the (101) tetragonal CuIr2O6 surface [P42/mnm, #136] (half a plane of Cu termination above O) was studied in r2SCAN, where its surface energy σ equals 1.58 J/m². the (101) orthorhombic YIrAl surface [Pnma, #62] (YIr termination above Y) was studied in r2SCAN, where its surface energy σ equals 1.39 J/m². Within r2SCAN, the (100) tetragonal Hf4TiC5 surface [I4/m, #87] (half a plane of TiC termination above HfC) is found to have a surface energy σ of 2.53 J/m². the (0001) hexagonal CaYPd4In2 surface [P-6m2, #187] (half a plane of Ca termination above Pd) was studied in r2SCAN, where its surface energy σ equals 1.00 J/m².